Calculated properties

| Crystal | Space group | Case | Method | Result |
|---|---|---|---|---|
| Sn3Ni2La9 | #164 | - | PET-OMat-S (machine-learned potential) | G_Hill 17.10 GPa; VRH Young's modulus 44.59 GPa; stiffness matrix element C11 60.78 GPa; stiffness matrix element C12 26.55 GPa; stiffness matrix element C13 25.77 GPa; stiffness matrix element C33 63.46 GPa |
| GaAlSe2 | I4/mcm | +0.5% biaxial strain in the (001) plane | rSCAN | average volume per atom 23.8 Å³/atom |